- rock salt GaN with Sr on 4.17% of the cation sites and Si on 4.17% of the cation sites, stress-free, one quasi-random Ga44Sr2Si2N48 cell: r2SCAN+rVV10 N effective coordination number 5.6, mean bond length of nitrogen atoms 2.098 angstrom